DFT results

formula	space group	case	method	remark	result
U$_2$OsAl$_3$	P6$_3$/mmc	-	GGA-PBEsol	-	electronic DOS in a window of about ±0.4 eV centered on the Fermi energy 1.647 states/eV per atom; spin polarisation near the Fermi level 40.83 %; highest spin magnetic moment among all atomic sites 1.844 μB
KSnFBr$_2$	P2$_1$/m	nanosheet, layer count 2	r2SCAN+D3(BJ)	-	electron affinity (EA) 2.7 eV
Sc$_3$In$_2$Te$_6$	C2/m	(110) slab, thickness t = 11.9 Å	r2SCAN+rVV10+SOC	doubtful: it includes the strain energy of another functional's geometry	surface formation energy 0.5 J m-2
Au$_3$Cu	Pmmm	-	r²SCAN	-	length of lattice vector a 2.861 angstrom; length of lattice vector b 2.927 angstrom; cell parameter along the c axis 7.674 angstrom; calculated density 16.91 g/cm^3; average nearest-neighbor distance 2.723 angstrom; minimum nearest-neighbour distance 2.676 angstrom
SnMoSe3Te	Pm	sheet, 1 layer	r2SCAN+rVV10	-	electronic DOS in a window of about ±0.2 eV centered on the Fermi energy 0.368 states/eV per atom
Co$_2$Al$_2$Ge	P$\bar{3}$m1	-	DFT-LDA	-	electronic DOS in a window of about ±0.4 eV centered on the Fermi energy 0.618 states/eV per atom
BaSrLa$_8$Mg$_2$	I4/mmm	-	r²SCAN	-	formation energy 0.0 eV/atom
SrIrCuZn	R3m	neutral Sr vacancy, 32-atom cell	HSE12s	-	electronic DOS in a window of about ±0.4 eV centered on the Fermi energy 0.321 states/eV per atom
SnTe2	P-3m1	-	optPBE-vdW	-	formation energy -0.1 eV/atom
Cd5STe2Se2	Cm	-	rMS-RPBEl	-	electronic DOS in a window of about ±0.4 eV centered on the Fermi energy 0.221 states/eV per atom
Ni2AuCu	I-4m2	neutral Au vacancy, 32-atom cell	r2SCAN+rVV10	-	electronic DOS in a window of about ±0.4 eV centered on the Fermi energy 0.874 states/eV per atom; spin polarisation near the Fermi level -62.01 %; net spin magnetisation per cell 10.09 μB; highest spin magnetic moment among all atomic sites 0.774 μB
Sc$_4$Pt$_3$Ag	R$\bar{3}$m	Ti$_{Sc}$ (8-fold site), substitution level 1/16	GGA-PBEsol	-	energy of substitution 0.8 eV